Simulation summary

compound  space group  system  functional  result
In26TlPd18  No. 160  -  DFT (r2SCAN)  unit-cell edge length a 13.71 Å; c 16.61 Å
Ta2CuAl5  P4/mmm  Zn substituting for Cu, 1 in 4  DFT (r2SCAN)  unit-cell edge length a 3.809 Å; c 8.547 Å; doped-site bond distance d_avg, averaged over the 12 nearest neighbours 2.785 Å; ΔV_atom/V_atom 0.273 %